First-principles data

Crystal & Case & Theory & Result \\
\hline
gas-phase reaction AlMeCl2(OH2) → AlMeCl2 + H2O & - & PBE0-D3(BJ) & Al-O bond length to the leaving ligand in the reactant 1.979 Å; overall Wiberg-Mayer bond order between the leaving ligand and the rest of the complex 0.33; reciprocal of the compliance constant of the bond that breaks 103 N/m; atoms-in-molecules (AIM) charge on the leaving ligand in the reactant 0.00 e; D$_{e}$ to unrelaxed fragments 126 kJ mol⁻¹ \\
gas-phase reaction AlCl2(acac) → AlCl2 + acac & acac: acetylacetonato & PBE0-D3(BJ) & Al-O bond length to the leaving ligand in the reactant 1.798 Å; overall Wiberg-Mayer bond order between the leaving ligand and the rest of the complex 0.98; atoms-in-molecules (AIM) charge on the leaving ligand in the reactant -0.84 e; D$_{e}$ to unrelaxed fragments 645 kJ mol⁻¹ \\